First-principles data

PBE gives the (100) surface plane of ordered Hf₀.₅Ti₀.₅O₂ [No. 113] (7.1 Å film) a surface energy of 0.93 J/m². MACE-MPA-0+D3(BJ) (machine-learned potential) predicts that the (10-10) surface plane of In₃Al₃P₃Sb₂As [No. 157] (6.3 Å film) has a surface energy of 0.54 J/m². SevenNet-0 (machine-learned potential) predicts that the (010) surface plane of AlNbO₄ [No. 60] (11.3 Å film) has a surface energy of 0.96 J/m². PBE+D3(BJ) predicts that the (100) surface plane of MgSiO₃ [No. 12] (18.5 Å film) (remark: doubtful: it includes the strain energy of another functional's geometry) has a surface energy of 0.47 J/m². r2SCAN predicts that the (010) surface of GaAl2P3 [Imm2] (17.5 Å film) (remark: doubtful: it includes the strain energy of another functional's geometry) has a surface energy of 1.08 J/m². PET-MAD-S 1.6 (machine-learned potential) gives the (100) surface plane of TiNbB₂ [No. 31] (4.6 Å film) a surface energy of 3.43 J/m². CHGNet 0.3.0 (machine-learned potential) gives the (110) surface of ThCl4 [I41/amd] (17.9 Å film) a surface energy of 0.15 J/m². PBEsol gives the (11-20) surface plane of Al₂CTe [No. 160] (7.3 Å film) a surface energy of 0.60 J/m².